Computed values

Within a mean-field microkinetic model on optB88-vdW//rev-vdW-DF2 (worse than guessing on published processes), thermal Ni ALD on Ni(111) (Ni(acac)2 + H2O) (doses: 10 Pa for 2 s then 100 Pa for 10 s, with 5 s purges, acac: acetylacetonate) (remark: this model missed its lab check; the model has no sink for the precursor's carbon, so any that stays limits growth; self-limited growth) is found to have a net Ni deposition per ALD cycle at 300 °C of 1.9 atoms/nm² and a net Ni deposition per ALD cycle at 400 °C of 3.1 atoms/nm².

thermal ALD of NiSi on Ni/Si-terminated NiSi(010) (axes b < a < c) from Ni(iPr-amd)2, then SiH2I2 (doses: 10 Pa for 2 s then 100 Pa for 10 s, with 5 s purges, iPr-amd: N,N'-diisopropylacetamidinate) was studied in a mean-field microkinetic model on r2SCAN+rVV10//rev-vdW-DF2 (worse than guessing on published processes) (remark: this model missed its lab check; growth from the precursor alone may be false; the precursor already loosens a ligand as it lands; the model has no sink for the precursor's carbon, so any that stays limits growth; some by-products' volatility is assumed; saturation is unsure, as dense layers rebuild the surface; no growth of NiSi, with solid C favoured; that may be false, as this functional puts deposition too far uphill), where its net Ni deposition per ALD cycle at 200 °C equals 0.00 atoms/nm² and its net Si deposition per ALD cycle at 200 °C equals 0.00 atoms/nm².